gas-phase dissociative electron attachment e⁻ + HfCl4(PMe3) → HfCl3(PMe3)⁻ + Cl | ωB97M-V//ωB97X-D3(BJ) (remark: not checked against measurements; a ground state's spin is unsure) | reaction threshold energy from thermochemistry at 0 K 4.40 eV
H-terminated Ge(100)-(2×1), one H per surface dimer atom, methylsilane adsorbed, slab cell with a surface area of 1.28 nm² | transition-state theory on ωB97M-V//r2SCAN+rVV10 (remark: not checked against measurements) | log10 k_des (k_des in s⁻¹) for desorption of the intact molecule at 150 °C 12.2 | log10 k_des (k_des in s⁻¹) for desorption of the intact molecule at 250 °C 12.7 | log10 k_des (k_des in s⁻¹) for desorption of the intact molecule at 350 °C 13.1
CoSi2 (#225), free-standing 1.04 nm diameter [100] nanowire, 36 atoms/cell, cell formula Co12Si24 | DFT (r2SCAN) (remark: magnetic here, unlike the bulk, perhaps spuriously) | mean change in bond length after relaxation, relative to the as-cut structure -0.4 % | greatest width of the nanowire between atomic centres 10.1 Å
neutral Si atom interacting with a neutral P atom in vacuum, pair energy minus the sum of the isolated-atom energies, lowest state found | scalar-relativistic MP2 (remark: not checked against measurements) | pair potential V(r) at r = 0.4 Å 1031.7 eV | pair potential V(r) at r = 0.45 Å 779.3 eV | pair potential V(r) at r = 0.5 Å 573.5 eV | pair potential V(r) at r = 0.6 Å 324.3 eV | pair potential V(r) at r = 0.7 Å 196.0 eV | pair potential V(r) at r = 0.8 Å 125.3 eV
W(110) (clean surface), reaction C5HF6O2* + H2O → Hhfac + OH* at a full inhibitor layer of hexafluoroacetylacetone (enol) (bound by Hhfac → C5HO2F6* + ½ H2; 2.0 per nm²), 1.48 nm² supercell, gas pressure 10 Pa | transition-state theory on optB88-vdW//r2SCAN+rVV10 (remark: r2SCAN+rVV10 missed its lab check on layers' densities and losses) | log10(r_net / s⁻¹) per site at 150 °C, competing reactions neglected -24.3 | log10(r_net / s⁻¹) per site at 250 °C, competing reactions neglected -18.0 | log10(r_net / s⁻¹) per site at 350 °C, competing reactions neglected -13.8 | log10(r_net / s⁻¹) per site at 450 °C, competing reactions neglected -10.8
Sn3Zr5B (#193), at the r2SCAN equilibrium geometry | r2SCAN + spin-orbit coupling | average carrier speed at the Fermi level 3.48 ×10⁵ m/s
interstitial H at the Σ5 (210)[001] STGB in L1_2-ordered Al3Sc, areal solute density 1/1.12 nm⁻² | DFT-PBEsol (remark: not checked against measurements) | change in ideal work of separation per segregant atom, Rice-Wang thermodynamic model, segregant remaining at its as-fractured site (negative if embrittling) -0.46 eV
asymmetric 54.0° grain boundary (-2 -11 8)/(-4 -1 2) (Σ63) in CsCl-type RuAl | PBEsol + Landauer transport (remark: the same calculation in r2SCAN missed its lab check on pure metals' clean boundaries; a lower structure may exist; a form of nearly equal energy has another resistance) | area-normalized resistance 1.51 fΩ m² | mean electron reflection probability for incidence from the (-2 -11 8) grain 67.4 % | mean electron reflection probability for incidence from the (-4 -1 2) grain 67.0 % | area-normalised Landauer conductance, G/A 0.4455 ×10¹⁵ S/m²
m-ZrO2, Sr on the Zr site (Sr_Zr), using elemental reference phases for the atomic chemical potentials | r2SCAN with HSE06 band edges (remark: not checked against measurements) | defect formation enthalpy with the Fermi energy at midgap 4.82 eV | preferred defect charge q with the electron chemical potential at mid-gap -2 e
amorphous SiO2 with 4.1 OH per nm², Mo(C6H6)2 adsorbed on a full inhibitor layer of bis(dimethylamino)dimethylsilane (bound by SiMe2(NMe2)2 + H* → SiC4H12N* + C2H7N; 2.1 per nm²), 1.45 nm² cell | rev-vdW-DF2//r2SCAN+rVV10 (remark: not checked against measurements; a structure isn't fully relaxed; one patch of a glass that a learned potential made; the slab has a lower form) | molecular adsorption energy (negative if bound) -0.68 eV
tetragonal KNbO3(001) film (space group P4mm) between two short-circuited SrO-terminated SrVO3(001) electrodes, film: 17 cation layers, termination: NbO2, electrodes: SrVO3 (cubic perovskite) strained to the film, model: abrupt single-domain | PBEsol with a finer k-mesh on r2SCAN+rVV10 geometries (remark: the same calculation in HSE06 missed its lab check; sensitive to the k-mesh; carriers spilled into the film in r2SCAN+rVV10, so barriers and fields reflect a pinned band edge, not the interface) | electron SBH at the interface on the tail side of the polarization vector -0.14 eV | electron barrier height for polarization directed toward the interface -0.36 eV | Φ_p (P pointing away from the interface) 1.68 eV | Schottky barrier for holes Φ_Bp (P toward the contact) 1.90 eV
monoclinic HfO2 (#14), B on the Hf site (B_Hf), charge 0, C1 symmetry, local vibrational mode: the 2nd highest of 3 | HSE06 at r2SCAN's lattice (remark: its lab check passed, but had no case like this) | harmonic wavenumber 1170 cm⁻¹
gaseous (dimethylamino)silane (SiH3(NMe2)), C atom (bonded to 3 H and N; one of 2 alike), isolated gas-phase molecule | PBEsol ΔSCF on r2SCAN+rVV10 geometries | C 1s XPS binding energy on the vacuum scale with single-line experimental calibration 291.54 eV | ΔE_B(C 1s) relative to C bound to 4 H in CH4(g) 0.70 eV
NiSi2P3 (#44), crystal structure from r2SCAN, cell edges a, c, b in order of increasing length | LAK | resistivity–mean free path product for transport along a, constant-λ approximation 18.3 ×10⁻¹⁶ Ω m² | product of bulk resistivity and electron mean free path for current along b, with constant mean free path 78.2 ×10⁻¹⁶ Ω m² | ρ₀λ product along c (constant mean free path approximation) 79.5 ×10⁻¹⁶ Ω m² | ρλ product (constant mean free path, from the direction-averaged conductivity) 37.5 ×10⁻¹⁶ Ω m²
reaction TaCp(NH)(CO)2* → TaCp(NH)(CO)* + CO* on N-terminated ε-TaN(10-11) | r2SCAN+rVV10//rev-vdW-DF2 (remark: this method puts whole depositions too far uphill) | ΔE_rxn (species adsorbed separately) -0.08 eV
YIr4B4 (P42/n), r2SCAN structure | r2SCAN + Boltzmann transport with a constant mean free path (remark: this method missed its lab check; so anisotropic that a polycrystal's value can lie far from the mean) | apparent Hall density at T = 295 K based on the magnitude of the average R_H 1.62 ×10²² cm⁻³ | μ_H(295 K) per nm of mean free path 1.29 cm²/(V s)